When the nearest metal to an H on metal at an O vacancy holding one H (charge -1; with two electrons trapped on metals) in amorphous InGaZnO4 generated with a cooling rate of 3 K/ps is calculated with r2SCAN (remark: such values missed their lab check; a learned potential made the glass; most sites may ionize in a larger cell; some sites include a lasting rearrangement of the glass; most sites are probably less stable than at charge +1), the mean absolute ⁷¹Ga quadrupolar coupling constant C_Q over 6 sites where that atom is Ga is 22.1 MHz, the minimum magnitude of C_Q(⁷¹Ga) over 6 such Ga sites is 12.2 MHz, the greatest absolute value of e²qQ/h (C_Q) for ⁷¹Ga among 6 such sites occupied by gallium is 31.0 MHz and the standard deviation (1σ) of the magnitude of the ⁷¹Ga quadrupolar coupling constant C_Q over 6 sites where that atom is Ga is 6.8 MHz.
We ran LAK on r2SCAN geometries on the nearest metal to an H on metal at an O vacancy holding one H (charge +1) in amorphous Ga-Zn oxide (Ga:Zn = 5:1) (remark: such values missed their lab check; a learned potential made the glass; some sites include a lasting rearrangement of the glass) and found that its mean absolute ⁷¹Ga quadrupolar coupling constant C_Q over 6 sites where that atom is Ga is 20.6 MHz, its minimum magnitude of C_Q(⁷¹Ga) over 6 such Ga sites is 12.8 MHz, its greatest absolute value of e²qQ/h (C_Q) for ⁷¹Ga among 6 such sites occupied by gallium is 27.5 MHz and its standard deviation (1σ) of the magnitude of the ⁷¹Ga quadrupolar coupling constant C_Q over 6 sites where that atom is Ga is 5.6 MHz.